Task: estimate the scalar-relativistic r²SCAN result for the isolated neutral Te–Ir diatomic system (lowest electronic state found, head-on collision, by centre-of-mass energy) (remark: not checked against measurements; lacks spin-orbit coupling, which matters here).
Answer: minimum internuclear distance at a collision energy of 1 eV 1.898 angstrom, minimum internuclear distance at a collision energy of 3 eV 1.838 angstrom, minimum internuclear distance at a collision energy of 10 eV 1.702 angstrom, minimum internuclear distance at a collision energy of 30 eV 1.515 angstrom and minimum internuclear distance at a collision energy of 100 eV 1.262 angstrom

Task: estimate the scalar-relativistic LDA result for an isolated pair of neutral Be and Cl atoms (lowest electronic state found, head-on collision, by centre-of-mass energy) (remark: not checked against measurements).
Answer: minimum internuclear distance at a collision energy of 1 eV 1.285 angstrom, minimum internuclear distance at a collision energy of 3 eV 1.234 angstrom, minimum internuclear distance at a collision energy of 10 eV 1.114 angstrom, minimum internuclear distance at a collision energy of 30 eV 0.932 angstrom, minimum internuclear distance at a collision energy of 100 eV 0.654 angstrom and minimum internuclear distance at a collision energy of 300 eV 0.4395 angstrom

Task: estimate the scalar-relativistic MP2 result for the isolated neutral Al–Pb diatomic system (lowest electronic state found, head-on collision, by centre-of-mass energy) (remark: not checked against measurements; lacks spin-orbit coupling, which matters here).
Answer: minimum internuclear distance at a collision energy of 1 eV 1.997 angstrom, minimum internuclear distance at a collision energy of 3 eV 1.870 angstrom, minimum internuclear distance at a collision energy of 10 eV 1.629 angstrom, minimum internuclear distance at a collision energy of 30 eV 1.361 angstrom and minimum internuclear distance at a collision energy of 100 eV 1.070 angstrom

Task: estimate the scalar-relativistic LDA result for the isolated neutral V–Te diatomic system (lowest electronic state found, head-on collision, by centre-of-mass energy) (remark: not checked against measurements).
Answer: minimum internuclear distance at a collision energy of 1 eV 1.810 angstrom, minimum internuclear distance at a collision energy of 3 eV 1.747 angstrom, minimum internuclear distance at a collision energy of 10 eV 1.605 angstrom, minimum internuclear distance at a collision energy of 30 eV 1.395 angstrom, minimum internuclear distance at a collision energy of 100 eV 1.122 angstrom and minimum internuclear distance at a collision energy of 300 eV 0.859 angstrom

Task: estimate the scalar-relativistic PBE0 result for the isolated neutral Ag–La diatomic system (lowest electronic state found, head-on collision, by centre-of-mass energy) (remark: not checked against measurements).
Answer: minimum internuclear distance at a collision energy of 1000 eV 0.727 angstrom and minimum internuclear distance at a collision energy of 3000 eV 0.527 angstrom

Q: What does scalar-relativistic MP2 give for the isolated neutral Al–Mn diatomic system (lowest electronic state found, head-on collision, by centre-of-mass energy) (remark: not checked against measurements)?
A: The minimum internuclear distance at a collision energy of 1 eV is 2.142 angstrom, the minimum internuclear distance at a collision energy of 3 eV is 1.835 angstrom, the minimum internuclear distance at a collision energy of 10 eV is 1.422 angstrom, the minimum internuclear distance at a collision energy of 300 eV is 0.656 angstrom, the minimum internuclear distance at a collision energy of 1000 eV is 0.435 angstrom and the minimum internuclear distance at a collision energy of 3000 eV is 0.2866 angstrom.

Task: estimate the scalar-relativistic r²SCAN result for the isolated neutral He–Te diatomic system (lowest electronic state found, head-on collision, by centre-of-mass energy) (remark: not checked against measurements).
Answer: minimum internuclear distance at a collision energy of 1000 eV 0.2873 angstrom and minimum internuclear distance at a collision energy of 3000 eV 0.1642 angstrom

Task: estimate the scalar-relativistic Hartree-Fock result for the isolated neutral N–Sr diatomic system (lowest electronic state found, head-on collision, by centre-of-mass energy) (remark: not checked against measurements).
Answer: minimum internuclear distance at a collision energy of 1 eV 1.912 angstrom, minimum internuclear distance at a collision energy of 3 eV 1.702 angstrom, minimum internuclear distance at a collision energy of 10 eV 1.350 angstrom, minimum internuclear distance at a collision energy of 30 eV 1.087 angstrom, minimum internuclear distance at a collision energy of 100 eV 0.843 angstrom and minimum internuclear distance at a collision energy of 300 eV 0.627 angstrom